Calculated properties

Interstitial hydrogen in zinc blende ZnSe (charge -1, atom: Zn with 1 H at 1.75 Å, 4 Se at 2.46 to 2.90 Å and 1 Zn at 2.95 Å, 1.8 Å from the defect) was studied in DFT-r2SCAN, where its ground-state q$_{Bader}$(Zn) equals 0.83 e and its change in Zn Bader charge relative to the perfect crystal equals 0.03 e.

Within r2SCAN on r2SCAN+rVV10 geometries, a surface Zn atom (bonded to 4 O; 1.3 Å below the adsorbate-free surface's top heavy atom) beside the adsorbed product of the step O-H* + GaCl3 → O-GaCl2* + HCl on (0001) face of wurtzite-structure ZnO after hydroxylation, carrying 5.6 OH bridges per nm² (coverage 0.92 per nm²) (remark: the slab has an unscreened polarization field; the product may have lower forms) is found to have a ground-state partial charge on Zn from Bader analysis of 1.29 e and a Bader charge on Zn in the core-hole state, including the charge of the hole of 1.86 e.

Within DFT-r2SCAN, vacancy-mediated zinc diffusion in Mo3 Si1 (space group Pm-3n, #223) (on Mo's site, paired with a vacancy of Mo) is found to have a zinc Bader net charge in the minimum-energy state of 0.22 e, a m_Zn, lowest-energy state of 0 μB, a relaxation volume in the lowest-energy state of -5.7 Å3, a minimum Zn-Si distance in the ground state of 2.58 angstrom and a minimum Zn-Mo distance in the ground state of 2.82 angstrom.

Within DFT-r2SCAN, Zn interstitial in a-La$_2$O$_3$ (charge 0, mean over cells' lowest sites) (remark: a learned potential made the glass; charge or spin leaves the guest in some cells) is found to have a Bader charge of Zn of 0.47 e and a net magnetic moment (spin) of 0.0 μB.